Calculated properties

a shorted capacitor of wurtzite Al0.67Sc0.33N (0001) between Pt(111) electrodes, 8 cation planes thick, ordered alloy with zigzag chains of the rarer cation, fcc Pt strained to fit the film, abrupt single-domain model, with Ti in place of the metal of the electrode's first plane at its top interface, polarized toward the top interface by HSE06 band edges on the r2SCAN+rVV10 line-up (remark: this method missed its lab check; an electrode reconstructed) -> electron barrier Φe at the interface with negative bound polarization charge 2.04 eV, electron Schottky barrier height with polarization pointing toward the interface 1.19 eV, hole barrier height for polarization directed away from the interface 1.95 eV, hole Schottky barrier height with polarization pointing toward the interface 2.81 eV
a shorted capacitor of wurtzite Al0.86B0.14N (0001) between Si-ended NiSi2(111) electrodes, 8 cation planes thick, ordered alloy with zigzag chains of the rarer cation, fluorite-type NiSi2 strained to fit the film, abrupt single-domain model by RPBE on r2SCAN+rVV10 geometries (remark: the same calculation in HSE06 missed its lab check; the electrode is strained by up to 5.8%; an electrode reconstructed) -> electron barrier Φe at the interface with negative bound polarization charge 1.83 eV, electron Schottky barrier height with polarization pointing toward the interface 2.47 eV, hole barrier height for polarization directed away from the interface 2.78 eV, hole Schottky barrier height with polarization pointing toward the interface 2.15 eV